Calculations on Se(P) in thorium(IV) phosphide in I-43d (substitution level 1/16) with LDA yield a substitution energy of -0.66 eV.
With SG4, we obtain for N(C) in Ti2TlC MAX phase (substitution level 1/8) a substitution energy of -1.91 eV.
With PBEsol, we obtain for Y(V) in vanadium dioxide(R) (substitution level 1/8) a substitution energy of -1.71 eV.
With PET-OMAD-S (machine-learned potential), we obtain for Hf substituting for Nb in NbRu2Ni in P4/mmm (1 in 8) a substitution energy of -0.46 eV.
Calculations on Nb substituting for Ti in TiTaCr4 in F-43m (1 in 4) with PBEsol yield a substitution energy of 0.31 eV.
With optB88-vdW, we obtain for Sc(Ti) in Ti2Ir6B in Fm-3m (substitution level 1/8) (remark: doubtful: it includes the strain energy of another functional's geometry) a substitution energy of -0.69 eV.
Calculations on Fe substituting for Cu (next to 1 Ag, 1 Co and 10 Cu) in CoAgCu5 in P1 (1 in 20) with r2SCAN (remark: doubtful: the run may have ended in a false, metastable or unconverged electronic or spin state) yield a substitution energy of 0.65 eV.
With SG4, we obtain for In(Al) (site 1 of 2) in W3Mo3Al2 in Pmm2 (substitution level 1/8) (remark: doubtful: it includes the strain energy of another functional's geometry) a substitution energy of 1.66 eV.
With r²SCAN+rVV10, we obtain for Cr(Pt) in Cr3Si-type V3Pt (substitution level 1/8) a substitution energy of 1.24 eV.
With HSE06, we obtain for Rh(Mo) in gamma-molybdenum monocarbide in P-6m2 (substitution level 1/18) a substitution energy of 1.90 eV.
With HSE06, we obtain for Ag substituting for Pt in Hf2PtNiSi2 in R3m (1 in 4) (remark: doubtful: it includes the strain energy of another functional's geometry) a substitution energy of 4.04 eV.
With r²SCAN+SOC, we obtain for Al(Zn) (4-fold site) in ThZn4 in I4/mmm (substitution level 1/20) a substitution energy of -0.41 eV.
With PBEsol, we obtain for Pt(Ni) in Y2NiGe3 in P6/mmm (substitution level 1/4) a substitution energy of -0.56 eV.
Calculations on Se(Zn) in orthorhombic perovskite zinc metagermanate (substitution level 1/8) with r²SCAN+D3(BJ)-ATM yield a substitution energy of 5.23 eV.
With PBEsol, we obtain for Zn(Ga) in In3GaP3As in Amm2 (substitution level 1/4) a substitution energy of 0.80 eV.
With LDA, we obtain for Pd(Ir) in Ir2Co3 in I4/mmm (substitution level 1/10) (remark: doubtful: it includes the strain energy of another functional's geometry) a substitution energy of 0.28 eV.
With optB86b-vdW, we obtain for Sn substituting for Pd in PdIn in Pm-3m (1 in 16) (remark: doubtful: it includes the strain energy of another functional's geometry) a substitution energy of 2.20 eV.
With MACE-MPA-0 (machine-learned potential), we obtain for C(N) (site 1 of 2) in Ga5AlN2As4 in Cm (substitution level 1/6) a substitution energy of 1.62 eV.
Calculations on Li(Ag) in Ca2Ag in I4/mmm (substitution level 1/9) with r2SCAN yield a substitution energy of 0.63 eV.
With PET-MAD-S 1.6 (machine-learned potential), we obtain for S(Se) (site 2 of 8) in V9Se8 in P1 (substitution level 1/16) a substitution energy of -0.38 eV.
With PBEsol, we obtain for Ni(Cr) (site 1 of 2) in ScVCr2O6 in R3 (substitution level 1/8) a substitution energy of 2.41 eV.
With r2SCAN, we obtain for Fe substituting for Pd in TiPdGe in P-62m (1 in 9) a substitution energy of 0.63 eV.
Calculations on Al(Mg) in MgGa2 in I4/mmm (substitution level 1/9) with PET-OMat-S (machine-learned potential) yield a substitution energy of 0.31 eV.
Calculations on Sn substituting for Ge in CoNi3GeSi3 in R3 (1 in 4) with PET-MAD-S 1.6 (machine-learned potential) yield a substitution energy of 0.93 eV.
Calculations on Br(I) (next to 1 Ca and 2 Cd) in CaCdI4 in C2/m (substitution level 1/24) with LDA (remark: doubtful: it includes the strain energy of another functional's geometry) yield a substitution energy of -0.37 eV.
With HSE06, we obtain for Zr(Sc) (next to 2 As and 3 S) in Sc8As4S3 in C2/m (substitution level 1/16) a substitution energy of 0.71 eV.
Calculations on S(As) in In3AlP2As2 in Cmm2 (substitution level 1/8) with optB88-vdW (remark: doubtful: it includes the strain energy of another functional's geometry) yield a substitution energy of -0.19 eV.
With PBEsol, we obtain for Pb(Li) (6-fold site) in Cs2Li3At5 in C2/m (substitution level 1/9) a substitution energy of 2.42 eV.
With r2SCAN, we obtain for Zn(Ni) (site 3 of 4) in Fe3Co2Ni7 in Pm (substitution level 1/14) (remark: doubtful: it includes the strain energy of another functional's geometry) a substitution energy of 0.19 eV.
Calculations on Zr(Hf) in Hf2V2C3 in C2/m (substitution level 1/10) with PET-MAD-S 1.6 (machine-learned potential) yield a substitution energy of 0.11 eV.
Calculations on Zn substituting for In in Pd4In3Al in R3 (1 in 12) with PBEsol (remark: doubtful) yield a substitution energy of 0.32 eV.
Calculations on Ca(La) (next to 4 Pd and 8 Si) in La2PdSi3 in Fmmm (substitution level 1/8) with SCAN+rVV10 (remark: doubtful: it includes the strain energy of another functional's geometry) yield a substitution energy of 0.69 eV.